First-principles data

When (cyclopentadienyl)tris(dimethylamido)hafnium adsorbed on hydroxylated hexagonal La₂O₃(0001) slab with a surface OH concentration of 10.0 nm⁻² (at a gas pressure of 10 Pa, in a 1.20 nm² simulation cell) is calculated with transition-state theory on rev-vdW-DF2//r2SCAN+rVV10 (remark: not checked against measurements; includes a rearrangement of the surface; the slab has a lower form; the surface has many forms, and lower ones may exist), the log10 of the fractional coverage of physisorbed or chemisorbed intact molecules in equilibrium with the gas at 250 °C, not counting reactions is -9.9.

When the reaction Co(CO)3(NO) → O* + C3CoNO3* on bare TiN(100) slab (supercell area of 1.16 nm²) is calculated with optB88-vdW//r2SCAN+rVV10 (remark: r2SCAN+rVV10 missed its lab check on barriers; its electronic state is in doubt; other bonds change too; the adsorbed molecule has a nearly broken bond), the activation energy from the adsorbed state is 0.58 eV.

We ran optB88-vdW//r2SCAN+rVV10 on (tert-butyl)phosphine adsorbed on clean Ge(100)-p(2×2) with buckled dimers (supercell area of 1.28 nm²) (remark: not checked against measurements) and found that its molecular adsorption energy (negative if bound) is -1.35 eV.

We ran transition-state theory on optB88-vdW//r2SCAN+rVV10 on MoO2Cl2 adsorbed on a full inhibitor layer of butanethiol (bound by BuSH → C4H9S* + ½ H2; 6.1 per nm²), less one molecule per cell, on clean (110) facet of W (supercell area of 1.48 nm²) (remark: not checked against measurements; it binds more strongly between the inhibitors; the adsorbed precursor is ionized, so this holds only at about one per cell; the reference layer relaxed to a lower form; with estimated vibrations) and found that its Arrhenius activation energy of molecular desorption at 400 °C is 0.93 eV, its common logarithm of k_des in s⁻¹ for the molecularly adsorbed species leaving intact at 250 °C is 7.5, its common logarithm of k_des in s⁻¹ for the molecularly adsorbed species leaving intact at 400 °C is 9.5 and its common logarithm of k_des in s⁻¹ for the molecularly adsorbed species leaving intact at 550 °C is 10.7.